Calculated properties

## Sc2Se2S (Immm, no. 71)
r²SCAN results
bulk modulus: 56 GPa